Simulation summary

1. CsLiTeBr₄Cl₂ in C2, at p = 2 GPa: GLLB-SC conduction-band effective mass 1.27 mₑ
2. Sc₃TiN₄ in P2/c: optPBE-vdW (remark: doubtful: it includes the strain energy of another functional's geometry) enthalpy of formation -2.04 eV atom⁻¹
3. Y₂SSe₂ in R3m: r²SCAN+D3(BJ) D_calc 4.476 g/cm3, mean nearest-neighbour distance 2.747 angstrom, cell parameter a 4.091 angstrom, cell parameter along the c axis 28.25 angstrom, average nearest-neighbor distance at the 6-coordinate Y site 2.850 angstrom
4. Ba₃Zr₂O₇ in I4/mmm: HSE calculated energy band gap 4.70 eV
5. Hf2RePt in P4/mmm: optB88-vdW mean atomic volume 17.9 A^3/atom
6. HfZrCdC in Amm2, shear strain of +2.25% between the [100] and [010] directions: v2-sregTM electronic density of states near the Fermi level (within about 0.2 eV) 0.377 states/eV per atom
7. Ta₃Ni₄ in I4/mmm, ε_[100] = +2%, uniaxial: MACE-MPA-0 (machine-learned potential) mean atomic volume 14.1 A^3/atom
8. Mn₇Ni in Pmmm, biaxially strained by +4.5% in the (001) plane, cell otherwise fixed: MEAM (force field) E_strain 40.53 meV/atom, mean biaxial stress (tension positive) 10.47 GPa
9. BeZn₃Se₂Te₂ in Pmm2: AM05 enthalpy of formation -0.50 eV atom⁻¹
10. Pb3SnCd2Te6 in P-3m1, P-3m1 order with 0% unlike pairs: GGA-PBEsol mean atomic volume 30.8 A^3/atom
11. CoRuP₂ in P2₁/m, ε_[010] = +0.5%, uniaxial: r²SCAN mean atomic volume 12.6 A^3/atom
12. BaCdPt in P4/nmm, +1.2% biaxial strain in the (001) plane: OFR2 electronic density of states near the Fermi level (within about 0.2 eV) 0.283 states/eV per atom
13. O1-NiO₂, starting from the P3̄m1 structure: PBEsol+DMFT largest long-lived d-shell local moment in the paramagnetic state 0.033 μB, largest equal-time local magnetic moment of any d shell 1.198 μB
14. Pb2Cd4Se3Te3 in Cm: GGA-PBEsol conduction-band effective mass 0.30 mₑ
15. Rh₂Pt₄In₇Sn in Pm, ε_[100] = +0.8%, uniaxial: r²SCAN electronic density of states near the Fermi level (within about 0.4 eV) 0.472 states/eV per atom, E_strain 0.109 meV/atom, uniaxial tensile stress (negative in compression) 0.268 GPa
16. PbSn₂ZnS₄ in P2/m: N12 electronic density of states near the Fermi level (within about 0.2 eV) 0.057 states/eV per atom
17. BaIr₂B₂ in I4/mmm: GGA-PBEsol electronic density of states near the Fermi level (within about 0.2 eV) 0.254 states/eV per atom
18. FePd₄Ni₄ in C2/m, biaxially strained by +2% in the (100) plane, cell otherwise fixed: r²SCAN calculated energy band gap 0.00 eV
19. C₈H₆F₄ in P1̄: HSE06+D3(BJ) (remark: doubtful) conduction-band effective mass 2.18 mₑ
20. La6Sb3PSe2 in C2/m: r²SCAN average nearest-neighbor distance at the 6-coordinate Sb site 3.220 angstrom
21. Mg₃LiAg₂ in P4/mmm: SevenNet-0 (machine-learned potential) Voigt–Reuss–Hill shear modulus 13.54 GPa, E_Hill 36.81 GPa, stiffness matrix element C11 53.49 GPa, stiffness matrix element C12 43.67 GPa, stiffness matrix element C13 39.24 GPa, stiffness matrix element C33 46.11 GPa
22. Co₂Nb₃Ge₄ in C2/m: GGA-PBEsol mean atomic volume 14.8 A^3/atom
23. FeAl₅ in P6̄2m, ferromagnetic: GGA-PBEsol electronic density of states near the Fermi level (within about 0.4 eV) 0.496 states/eV per atom, maximum local spin moment 0.000 μB
24. Cs2AuRhF6 in Fm-3m: WC enthalpy of formation -2.05 eV atom⁻¹